DFT results

BaCu<sub>2</sub>O<sub>2</sub> [P-3m1] | r2SCAN meta-GGA | enthalpy of formation: -1.32 eV atom⁻¹